Calculated properties

Compound	Symmetry	Method	Crystallographic density Dx [g/cm^3]	Decomposition energy ΔEd (compound minus competing phases) [meV/atom]	Crystal binding energy relative to isolated atoms [eV per atom]
AcFeO3	No. 221	r²SCAN	8.76	9	6.13
SrPbYTaO6	No. 146	r²SCAN	7.61	26	6.40